DFT results

aqueous [In(C3H4N2)2(H2O)4]³⁺, octahedral, singlet, ligand bound by 2 ring N, protonated at ring N ×2; ligand, in any protonation state: pyrazole; B3LYP-D4/C-PCM with no outer waters; shortest bond length from In to the ligand's ring N: 2.183 Å; longest bond length from In to the ligand's ring N: 2.189 Å; shortest bond length from In to water: 2.216 Å; longest bond length from In to water: 2.244 Å